Calculated properties

crystal, space group, case, method, remark, result
Co3Ni5, Cmmm, -, HSE06 hybrid DFT, -, theoretical bandgap energy 0.00 eV
InGeTe3, P21/m, "(100) surface, thickness t = 11.1 Å", r2SCAN meta-GGA, -, γ_surf 0.07 J m⁻²
TiPd4Al3, R-3m, "(11-20) surface, 6.5 Å film", r²SCAN+SOC, -, N(E) within ~0.2 eV of EF 0.514 states/eV per atom
scheelite-type BaWO4, I41/a, "Ru substituting for W, 25% Ru", AM05, -, theoretical energy of the lowest unoccupied state relative to the highest occupied state 0.509 eV
modified-fluorite RuO2, -, "substitutional phosphorus on the oxygen site, 1 out of 32", DFT-LDA, doubtful: it includes the strain energy of another functional's geometry, energy of substitution 3.42 eV
TiPt4S3Se7, P3m1, -, GFN1-xTB (tight binding), doubtful: it relaxed to a cell whose proportions differ from the given one's by over 8%, N(E) within ~0.4 eV of EF 0.775 states/eV per atom
In3Ga2P5, I-4m2, "(100) surface, 8.0 Å film", HSE06 hybrid DFT, -, γ_surf 0.70 J m⁻²
VNi3RuSi3, I212121, -, GGA-PBEsol, -, N(E) within ~0.4 eV of EF 0.665 states/eV per atom; ΔH_mix relative to VRu4Si3 (P4/mmm) and VNi4Si3 (P4/mmm) 27.35 meV per atom
InGaAl3P5, Imm2, "(100) surface, 3.9 Å film", GGA-PBEsol, -, γ_surf 0.74 J m⁻²
HfTeSe4, P2/m, "sheet, 2 layers", LAK, -, E_vac − E_CBM 4.47 eV
Mg5Y, P4/mmm, "(101) surface, thickness t = 16.7 Å", HISS, doubtful, N(E) within ~0.2 eV of EF 0.514 states/eV per atom
Ag2CuIn4, C2/m, -, DFT-LDA, -, N(E) within ~0.2 eV of EF 0.381 states/eV per atom
Rh5Ni, -, "film with its surfaces parallel to the (110) planes, around 8 Å thick, {100} surface in the parent cubic setting", HISS, -, E_vac − EF 5.25 eV
CaZnAs, C2/m, "(100) surface, 9.8 Å film", GGA-PBEsol, -, E_vac − EF 3.26 eV
BaNb5O8, P4/m, "neutral niobium self-interstitial, 28-atom supercell", r2SCAN meta-GGA, -, greatest distance moved by any host atom 0.417 Å
RbTlI2, R-3m, -, PET-OMAD-S (machine-learned potential), -, polycrystalline shear modulus in the Voigt-Reuss-Hill approximation 5.47 GPa; isotropic Young's modulus in the Voigt–Reuss–Hill (VRH) scheme 14.50 GPa; VRH Poisson's ratio 0.325; polycrystalline P-wave velocity 2.034 km s⁻¹; polycrystalline transverse sound velocity 1.037 km s⁻¹; Debye temperature from elastic constants 97.73 K